DFT results

Q: What does DFT-r2SCAN give for Ti(Sc) (site 2 of 3) in ordered Sc0.75In0.25N in Pmmn, orthorhombic (1/12 substitution)?
A: The lattice constant a is 3.202 Å, the lattice constant b is 4.515 Å, the lattice constant c is 12.80 Å, the mean distance from the doped site to its 6 nearest neighbours is 2.173 Å and the change in volume per atom is -1.075 %.